{"formula": "clean Ru(0001) surface", "case": "reaction IiPr → C9H15N2* + H* (by C-H scission; IiPr = 1,3-diisopropylimidazol-2-ylidene), 1.01 nm² cell", "xc": "r2SCAN+rVV10", "remark": "crowded by its periodic images", "partial charge of the reacting Ru atom at the transition state from Bader analysis [e]": 0.08, "partial charge of the reacting C atom at the transition state from Bader analysis [e]": -0.17, "partial charge of the reacting H atom at the transition state from Bader analysis [e]": -0.04}